non-crystalline InGaZnO4 formed by cooling at 3 kelvin per picosecond, O atom (bonded to 2 In, 1 Ga and 1 Zn at 1.80 to 2.47 Å), pristine structure from quench run 3
functional: LAK on r2SCAN geometries
remark: such values missed their lab check; a learned potential made the glass
¹⁷O quadrupole coupling C_Q (eQV_zz/h): 1.86 MHz

amorphous indium gallium zinc oxide with an atomic ratio of In:Ga:Zn = 2:1:3, O atom (bonded to 1 In and 4 Zn; to 1 In and 3 Zn without the defect; 3.31 Å from the defect) at an O vacancy holding one H (charge -1; as H on metal; the missing O was bonded to 1 In and 2 Zn; nearest metals Zn at 1.9 Å, Zn at 2.2 Å, In at 2.4 Å, In at 2.8 Å and Zn at 3.1 Å)
functional: r²SCAN
remark: such values missed their lab check; a learned potential made the glass; it may ionize in a larger cell; metals trap two of the electrons, and in HSE06 such forms are almost never as stable as charge +1
¹⁷O quadrupole coupling C_Q (eQV_zz/h): -1.87 MHz
asymmetry parameter η of the electric field gradient tensor: 0.88

amorphous In-Ga-Zn oxide (In:Ga:Zn = 4:2:3), O atom (bonded to 3 In and 1 Zn; 2.67 Å from the defect) at an O vacancy holding one H (charge -1; as H on metal; the missing O was bonded to 1 In, 1 Ga and 2 Zn; nearest metals In at 1.4 Å, In at 2.1 Å, In at 2.1 Å, Zn at 3.0 Å and Ga at 3.4 Å)
functional: r²SCAN
remark: such values missed their lab check; a learned potential made the glass; metals trap two of the electrons, and in HSE06 such forms are almost never as stable as charge +1
¹⁷O quadrupole coupling C_Q (eQV_zz/h): 3.04 MHz
asymmetry parameter η of the electric field gradient tensor: 0.18